Computed values

Formula	Space group	System	experiment	Theory	Remark	Result
AlRh6Si4	P-6m2	-	-	DFT (PBEsol)	-	density of states within about 0.4 eV of the Fermi level 0.392 states/eV per atom; shear modulus (Hill average) 75.31 GPa; Young's modulus (Hill average) 203.2 GPa; elastic constant C11 325.2 GPa; elastic constant C12 160.9 GPa; elastic constant C13 194.8 GPa
NbAl	Pnma	-	-	DFT (r2SCAN)	-	density of states within about 0.4 eV of the Fermi level 0.519 states/eV per atom; highest zone-centre vibration of the computed cell 351.4 cm⁻¹
Pt2GeSi	Pmn2_1	-	-	SCAN	-	density of states within about 0.4 eV of the Fermi level 0.235 states/eV per atom
Ni5AuSn6	R-3	-	-	DFT (PBEsol)	-	density of states within about 0.4 eV of the Fermi level 0.478 states/eV per atom; highest zone-centre vibration of the computed cell 258.2 cm⁻¹; energy of mixing from AuSn and NiSn in the P63/mmc structure 2.800 meV/atom
Zr5Nb3Pd2	Amm2	-	-	DFT (PBEsol)	-	density of states within about 0.4 eV of the Fermi level 1.145 states/eV per atom; highest zone-centre vibration of the computed cell 227.5 cm⁻¹
scandium monoselenide	P6_3/mmc	-	-	DFT (PBEsol)	-	density of states within about 0.4 eV of the Fermi level 0.687 states/eV per atom; highest zone-centre vibration of the computed cell 270.3 cm⁻¹
W2Co6AlCu3	I4mm	-	-	hybrid DFT (HSE06)	doubtful: the cell isn't fully relaxed	density of states within about 0.4 eV of the Fermi level 0.327 states/eV per atom; spin polarisation near the Fermi level -5.16 %; largest spin moment on one atom 1.958 μB
TiNbS	P4/nmm	-	-	GFN1-xTB (tight binding)	doubtful: it relaxed to a cell whose proportions differ from the given one's by over 8%	density of states within about 0.4 eV of the Fermi level 2.380 states/eV per atom; highest zone-centre vibration of the computed cell 351.1 cm⁻¹
cobalt trifluoride	R-3c	-	ordered moment 4.4 μB (for Co, 4.2 K)	WC	-	density of states within about 0.4 eV of the Fermi level 0.971 states/eV per atom; spin polarisation near the Fermi level -55.14 %; largest spin moment on one atom 2.321 μB
ZrNbAlGa3	R3m	-	-	hybrid DFT (HSE06)	-	density of states within about 0.4 eV of the Fermi level 0.316 states/eV per atom; shear modulus (Hill average) 84.40 GPa; Young's modulus (Hill average) 209.8 GPa; highest zone-centre vibration of the computed cell 421.0 cm⁻¹; energy of mixing from ZrNbAl4 and ZrNbGa4 in the F-43m structure -26.55 meV/atom; Poisson's ratio (Hill average) 0.243
Zr4AgIn	P2/m	-	-	LAK	-	density of states within about 0.4 eV of the Fermi level 0.799 states/eV per atom
Al5InAs6	P-31m	under uniaxial strain of -2% in the [1-100] direction	-	hybrid DFT (HSE06)	-	density of states within about 0.4 eV of the Fermi level 0.233 states/eV per atom; energy relative to the unstrained cell 2.471 meV/atom; uniaxial stress, positive in tension -2.091 GPa
Hf3Zr2TiSn2	Fmmm	-	-	hybrid DFT (HSE06)	-	density of states within about 0.4 eV of the Fermi level 0.793 states/eV per atom; highest zone-centre vibration of the computed cell 193.4 cm⁻¹; energy of mixing from Zr5TiSn2 and Hf5TiSn2 in the I4/mmm structure 0.084 meV/atom
BaSr3Cu4Sb4	C2/m	-	-	DFT (LDA)	-	density of states within about 0.4 eV of the Fermi level 0.221 states/eV per atom
GaBiS2	P2/c	-	-	optB88-vdW	-	density of states within about 0.4 eV of the Fermi level 0.123 states/eV per atom
CaLa2SnC	P4/mmm	-	-	DFT (PBEsol)	-	density of states within about 0.4 eV of the Fermi level 0.353 states/eV per atom; highest zone-centre vibration of the computed cell 421.7 cm⁻¹
La10PN	P2/m	-	-	DFT (r2SCAN)	-	density of states within about 0.4 eV of the Fermi level 1.243 states/eV per atom; shear modulus (Hill average) 10.72 GPa; Young's modulus (Hill average) 28.53 GPa; Poisson's ratio (Hill average) 0.331; longitudinal speed of sound in a polycrystal 2.715 km/s; transverse speed of sound in a polycrystal 1.365 km/s
ZrPd2Au	Fmmm	-	-	DFT (PBEsol)	-	density of states within about 0.4 eV of the Fermi level 0.329 states/eV per atom
TiSn3Se8	P2/m	under uniaxial strain of +3.6% in the [100] direction	-	HSEsol	-	density of states within about 0.4 eV of the Fermi level 0.160 states/eV per atom
ZrNbAl2Ga2	Imm2	-	-	DFT (r2SCAN)	-	density of states within about 0.4 eV of the Fermi level 0.360 states/eV per atom; highest zone-centre vibration of the computed cell 472.3 cm⁻¹; energy of mixing from ZrNbAl4 and ZrNbGa4 in the F-43m structure -35.35 meV/atom
Ba4AlGaTe8	Pm	-	-	DFT (LDA)	-	density of states within about 0.4 eV of the Fermi level 0.104 states/eV per atom
YZr3Al8	P3m1	-	-	AM05	-	density of states within about 0.4 eV of the Fermi level 0.425 states/eV per atom
TiTaSi	P4/nmm	-	-	hybrid DFT (HSE06)	-	density of states within about 0.4 eV of the Fermi level 0.387 states/eV per atom
FeBe3	P4/mmm	-	-	rVV10	not the ground state	density of states within about 0.4 eV of the Fermi level 0.511 states/eV per atom; largest spin moment on one atom 1.127 μB
L10 FeCo	P4/mmm	-	FeCo (Pm-3m): ordered moment 2.9 μB (for Fe, ordered alloy, neutron diffraction and magnetometer)	hybrid DFT (HSE06)	-	density of states within about 0.4 eV of the Fermi level 0.152 states/eV per atom; spin polarisation near the Fermi level 63.12 %; highest zone-centre vibration of the computed cell 302.0 cm⁻¹; largest spin moment on one atom 3.337 μB
BaSr3Ni4Si4	I4mm	+2.25% biaxial strain parallel to (100)	-	HSEsol	-	density of states within about 0.4 eV of the Fermi level 0.521 states/eV per atom; mean in-plane stress, positive in tension 1.349 GPa
EuSn2	P-3m1	-	-	hybrid DFT (HSE06)	doubtful: it relaxed to a cell whose proportions differ from the given one's by over 8%	density of states within about 0.4 eV of the Fermi level 0.101 states/eV per atom; spin polarisation near the Fermi level 29.43 %; highest zone-centre vibration of the computed cell 164.3 cm⁻¹; largest spin moment on one atom 7.002 μB
Hf2ZrTaTi8	C2/m	-	-	HSE12s	-	density of states within about 0.4 eV of the Fermi level 0.821 states/eV per atom; energy of mixing from HfZrTi4 and HfTaTi4 in the Immm structure 5.381 meV/atom
Ti2SnPtSe8	P2/m	-	-	rVV10	-	density of states within about 0.4 eV of the Fermi level 0.413 states/eV per atom; shear modulus (Hill average) 17.24 GPa; Young's modulus (Hill average) 45.16 GPa; highest zone-centre vibration of the computed cell 263.5 cm⁻¹; Poisson's ratio (Hill average) 0.310
SrAgIBr5	P1	-	-	DFT (PBEsol)	-	density of states within about 0.4 eV of the Fermi level 0.319 states/eV per atom; shear modulus (Hill average) 4.29 GPa; Young's modulus (Hill average) 11.33 GPa; highest zone-centre vibration of the computed cell 208.3 cm⁻¹; energy of mixing from SrAgBr6 and SrAgI6 in the P-1 structure 20.42 meV/atom; Poisson's ratio (Hill average) 0.319
TiNb2Co6Ga3	Immm	-	-	DFT (r2SCAN)	-	density of states within about 0.4 eV of the Fermi level 0.360 states/eV per atom; spin polarisation near the Fermi level 67.23 %; highest zone-centre vibration of the computed cell 280.6 cm⁻¹; largest spin moment on one atom 1.059 μB; energy of mixing from TiCo2Ga and NbCo2Ga in the Fm-3m structure 3.697 meV/atom
Zn3Al	P-1	-	-	WC	-	density of states within about 0.4 eV of the Fermi level 0.286 states/eV per atom